DFT results

Compound & Space group & Case & Method & Remark & Result \\
\hline
GaInO4Zn & P2/m & complex formed by a N-on-O substitution and a Zn vacancy, ordered arrangement of the alloy atoms & DFT-HSE06 & N_O–v_Zn(+3) can rearrange into a lower defect; the host may rearrange around N_O–v_Zn(+3); N_O–v_Zn can rearrange into a lower defect & total spin moment for q = +3 0 μB \\
ordered TiNBr0.5Cl0.5 & Pmm2 & - & DFT-HSE06 & - & calculated band gap energy Eg of the free-standing monolayer 1.60 eV \\
Cu2AlSe2S & Cc & (010) surface, ending in CuSe over CuSe & DFT-r2SCAN & - & WF 5.70 eV \\
BaGeO9Si3 & P-6c2 & Al-on-Si substitution, optimal growth conditions for forming the defect & r2SCAN with HSE06 band edges & further charges may be stable & defect formation energy of the 0 charge state for EF at the valence band edge 1.69 eV; defect formation energy of the -1 charge state for EF at the valence band edge 3.61 eV \\